Within HSE06, an O interstitial in 4H-SiC (4H polytype, charge -1, spin 1/2, about Cs symmetry, nucleus: C with 4 Si at 1.88 to 1.89 Å, 4.47 Å from the atom with the most spin, mean of 2 alike) (remark: this charge is never the stable one; probably depends on the cell's size) is found to have an isotropic ¹³C hyperfine coupling constant of 24.9 MHz, a b(¹³C) (where A∥ = a + 2b) of 1.06 MHz, a site spin magnetisation (Voronoi-cell integration) of 0.013 electrons, a s-orbital spin population in the atom's PAW sphere of 0.004 electrons and a PAW-sphere p spin population of the atom of 0.005 electrons.
The divacancy (V_C–V_C) in C [Fd3̄m] (charge 0, spin 1, about C2 symmetry, nucleus: C with 3 C at 1.49 to 1.51 Å, with the most spin, mean of 2 alike) was studied in HSE06 (remark: the ground state is unsure; may be spin-contaminated), where its isotropic ¹³C hyperfine coupling constant equals 109 MHz, its b(¹³C) (where A∥ = a + 2b) equals 30.5 MHz, its site spin magnetisation (Voronoi-cell integration) equals 0.590 electrons, its s-orbital spin population in the atom's PAW sphere equals 0.041 electrons and its PAW-sphere p spin population of the atom equals 0.338 electrons.